DFT results

| Crystal | Symmetry | Method | Remark | Formation energy [eV atom⁻¹] |
|---|---|---|---|---|
| TiCuZn | P63/mmc | HSE06 | doubtful: it includes the strain energy of another functional's geometry | -0.09 |